DFT results

Calculations on AsSI (space group P-1) with HSE06+D3(BJ) yield a theoretical bandgap of 1.95 eV.
With MACE-MPA-0 (machine-learned potential), we obtain for NaTlO (space group Pmmn) (remark: doubtful: it relaxed to a cell whose proportions differ from the given one's by over 8%) a cell volume per atom of 22.2 Å³ per atom.
Calculations on post-perovskite MgGeO3 (space group Cmcm) (+1% biaxial strain in the (001) plane, other dimensions held) with LDA yield an electron band mass of 0.28 mₑ.
Calculations on Ag₃POSe₃ (space group Cm) with SevenNet-0 (machine-learned potential) yield a shear modulus (VRH average) of 6.90 GPa, an E_Hill of 18.98 GPa, a ν_H of 0.375, an isotropic aggregate V_P of 2.554 km/s, an aggregate shear-wave velocity V_S of 1.143 km/s and a θ_D from elastic constants of 133.3 K.
With PBEsol, we obtain for PbTi₃O₇ (space group P2₁/m) a theoretical minimum direct band gap of 2.344 eV.
With vdW-DF2, we obtain for In₃TiSn₂O₆ (space group C2/m) (C2/m configuration, 56% heteroatomic pairs) a mean density of states in a window of roughly ±0.4 eV centred on E_F of 0.192 states/eV per atom.
Calculations on SrSiV₂O₈ (space group P3̄m1) with HSE06+BSE yield a binding energy E_b of the lowest-energy direct exciton of 1.699 eV, a photon energy of the first optically allowed exciton resonance of 3.243 eV and a refractive index at 589 nm including excitonic effects of 2.002.
With HSE06, we obtain for Sc₃InGaN₅ (space group Imm2) (under biaxial strain of -1.5% in the (001) plane) a longest Ga–neighbour distance in the first coordination sphere of 2.226 angstrom and a strain perpendicular to the (001) plane of 0.800 %.
With r²SCAN+rVV10, we obtain for MnVO₄ (space group Pmc2₁) a magnetization M of 0.67 μB/atom.
With HSE06, we obtain for MoAsF6 (space group R-3) a magnetization M of 0.38 μB/atom.
With HSE06, we obtain for Pb₂Ge₃O₈ (space group C2/m) a theoretical bandgap of 4.41 eV.
Calculations on Ir₇Mn₂ (space group P3̄1m) with PBEsol (remark: not the ground state; without LO-TO splitting) yield a highest optical phonon frequency at Γ of 267 cm^-1.
With r²SCAN+D3(BJ), we obtain for TiP4 (space group Cmmm) a theoretical bandgap of 0.00 eV.
Calculations on ZrTiTa₁₂W₂ (space group Fm3̄) (uniaxially strained by +1% along [110]) with PBEsol yield a theoretical bandgap of 0.00 eV.
With Stillinger-Weber (force field), we obtain for CdHg₂Zn₂Se₅ (space group R3m) a K_0 of 58 GPa.
Calculations on CaTcF₆ (space group R3̄) (under biaxial strain of -3% in the (0001) plane) with r²SCAN yield a theoretical bandgap of 0.00 eV.
With PET-OMAD-S+D3(BJ) (machine-learned potential), we obtain for In2SeS (space group P-3m1) a cell volume per atom of 26.1 Å³ per atom.
With PBEsol+DMFT, we obtain for FeGa₄Al (space group I4/mcm) a largest long-lived d-shell local moment in the paramagnetic state of 0.490 μ_B, a largest unscreened (instantaneous) d-shell local moment of 1.724 μ_B and a QP mass enhancement of 1.418.
Calculations on VCu₃ (space group P6₃/mmc) (using the VPd₃ cell parameters) with HSE06 yield a mean density of states in a window of roughly ±0.2 eV centred on E_F of 0.344 states/eV per atom, a spin polarisation in the vicinity of the Fermi level of -4.88 % and a largest atomic spin magnetic moment of 2.611 μ_B.
Calculations on In₄S₂SeTe₃ (space group Imm2) (using the Sb₄S₂SeTe₃ cell parameters) with PBEsol yield a theoretical bandgap of 0.00 eV.
Calculations on hexagonal SrNiO3 (space group P63/mmc) (+2.4% biaxial strain in the (11-20) plane) with r²SCAN+SOC yield a cell volume per atom of 12.3 Å³ per atom.
With HSE06, we obtain for rhenium ditelluride (ReTe₂) (space group P6̄m2) (using the WTe₂ cell parameters) (remark: doubtful) a magnetization M of 0.33 μB/atom.
With DD-RSH-CAM, we obtain for NaBrF₂ (space group R3̄m) ((0001) biaxial strain, ε_∥ = -3.6%, ε_⊥ = 0) a theoretical minimum direct band gap of 5.690 eV and a median energy of optical transitions of 14.52 eV.
Calculations on Au₃Al (space group Immm) with mTASK yield a mean density of states in a window of roughly ±0.2 eV centred on E_F of 0.216 states/eV per atom and a mean Fermi speed of 10.46 10⁵ m/s.